| Compound | System | Theory | Remark | Thermochemical threshold energy at 0 K [eV] |
|---|---|---|---|---|
| the gas-phase dissociative electron attachment e⁻ + Al(SiH3)2 → Al(SiH3)⁻ + SiH3 | - | B2GP-PLYP-D3(BJ)//ωB97X-D3(BJ) | not checked against measurements | 1.06 |
| gas-phase dissociative electron attachment e⁻ + Mo(iPrCp)H2 → MoH2 + iPrCp⁻ | - | ωB97M-V//ωB97X-D3(BJ) | not checked against measurements | 1.80 |
| process ScCl3(AsH3)(g) + e⁻ → ScCl2(AsH3)(g) + Cl⁺(g) + 2e⁻ | - | ωB97M-V//ωB97X-D3(BJ) | not checked against measurements | 18.15 |
| loss of Br⁻ from AsFBr on gas-phase electron attachment to leave neutral AsF | - | ωB97M-V//ωB97X-D3(BJ) | not checked against measurements | -0.56 |
| gas-phase ion-pair formation e⁻ + OsMe4 → OsMe3⁺ + CH3⁻ + e⁻ | - | CCSD(T)//ωB97X-D3(BJ) | not checked against measurements | 10.10 |
| gas-phase dissociative electron attachment e⁻ + nHexNH2 → CH3CH2CH2CH2CH2CHNH2⁻ + H | parent molecule: hexylamine | r2SCAN-D4//ωB97X-D3(BJ) | not checked against measurements | 4.05 |
| dissociative ionization of gas-phase BF(OH2) by electron impact to give B(OH2)⁺ + F + 2e⁻ | - | ωB97M-V//ωB97X-D3(BJ) | not checked against measurements; the neutral has a lower form | 13.80 |
| gas-phase ion-pair formation e⁻ + PhNO2 → Ph⁺ + NO2⁻ + e⁻ | parent molecule: nitrobenzene | r2SCAN-D4//ωB97X-D3(BJ) | not checked against measurements | 9.17 |
| the gas-phase dissociative electron attachment e⁻ + ZnH2 → ZnH + H⁻ | - | PBE0-D3(BJ)//ωB97X-D3(BJ) | not checked against measurements | 2.62 |
| gas-phase dissociative electron attachment e⁻ + SeCl(NMe2) → Se(NMe2)⁻ + Cl | - | r2SCAN-D4//ωB97X-D3(BJ) | not checked against measurements | 1.25 |
| gas-phase dissociative ionization e⁻ + MgCl(OSiMe3) → MgCl⁺ + OSiMe3 + 2 e⁻ | - | B2GP-PLYP-D3(BJ)//ωB97X-D3(BJ) | not checked against measurements | 12.74 |
| the gas-phase dissociative electron attachment e⁻ + WCl2(OH) → WCl(OH) + Cl⁻ | - | ωB97M-V//ωB97X-D3(BJ) | not checked against measurements; a ground state's spin is unsure | 0.53 |